Compound  Symmetry  Case  Method  e²Qq/h of ¹¹⁵In [MHz]  Integrated spin magnetization in the atom's Voronoi volume [electrons]
bixbyite In$_{2}$O$_{3}$  Ia$\bar{3}$, cubic  F-Zn pair (F$_{\mathrm{O}}$–Zn$_{\mathrm{In}}$), charge +1, spin 1/2, on the In site with 6 O at a mean 2.19 Å, about C1 symmetry, nucleus: In with 6 O at 2.17 to 2.22 Å, 2.22 Å from the atom with the most spin  DD-PBE0 on HSE06 geometries  152  -0.004